Crystal; Space group; Case; Method; Remark; Result
amorphous Ta48Si12N40; -; melt-quenched, atoms at rest; PBEsol + Kubo-Greenwood; "the same calculation in r2SCAN missed its lab check on glasses; a learned potential made the glass"; residual resistivity ρ_0 257 μΩ cm
NiAl; Pm-3m; randomly placed Ni atoms on Al sites, 6.1 per 100 lattice sites, or 12% of the Al sites, atoms at rest, averaged over directions; PBEsol + Kubo-Greenwood; not checked against measurements; "residual resistivity ρ_0 18.4 μΩ cm; specific residual resistivity of the defects ρ_0/c 3.0 μΩ cm per % of sites"
PdAl; P213, no. 198; vacancies created by randomly removing Al atoms, 6.2 defects per 100 lattice sites, i.e. 12% of the Al sublattice, static lattice, directionally averaged; LDA + Kubo-Greenwood on PBEsol geometries; not checked against measurements; "residual resistivity ρ_0 66.1 μΩ cm; specific residual resistivity of the defects ρ_0/c 11 μΩ cm per % of sites"
Ni2Si; Pnma, no. 62; disorder due to antisite defects, direction-averaged, atomic motion neglected, long-range order 0.51, ordered limit 1, random limit 0; LDA + Kubo-Greenwood on PBEsol geometries; "not checked against measurements; the lattice partly rebuilt itself on relaxing; a cell changed shape, which a film might not allow"; residual resistivity ρ_0 82.2 μΩ cm
Al5W; P6322, no. 182; disorder due to antisite defects, direction-averaged, atomic motion neglected, long-range order -0.01, ordered limit 1, random limit 0; r2SCAN + Kubo-Greenwood on PBEsol geometries; "not checked against measurements; a cell changed shape, which a film might not allow"; residual resistivity ρ_0 112 μΩ cm
ZrSi; Cmcm, no. 63; vacancies created by randomly removing Zr atoms, 6.2 defects per 100 lattice sites, i.e. 12% of the Zr sublattice, static lattice, directionally averaged; LDA + Kubo-Greenwood on PBEsol geometries; not checked against measurements; "residual resistivity ρ_0 186 μΩ cm; specific residual resistivity of the defects ρ_0/c 30 μΩ cm per % of sites"
ScAl; Pm-3m, no. 221; disorder due to antisite defects, direction-averaged, atomic motion neglected, long-range order 0.75, ordered limit 1, random limit 0; r2SCAN + Kubo-Greenwood on PBEsol geometries; "not checked against measurements; run without spin, though such a defect may be magnetic"; residual resistivity ρ_0 151 μΩ cm
TiSi; Pnma, no. 62; vacancies created by randomly removing Ti atoms, 12.0 defects per 100 lattice sites, i.e. 24% of the Ti sublattice, static lattice, directionally averaged; PBEsol + Kubo-Greenwood; "not checked against measurements; may be somewhat high, as the method gives the perfect crystal a resistivity too; the host has few or slow carriers, so it may be off severalfold"; "residual resistivity ρ_0 201 μΩ cm; specific residual resistivity of the defects ρ_0/c 17 μΩ cm per % of sites"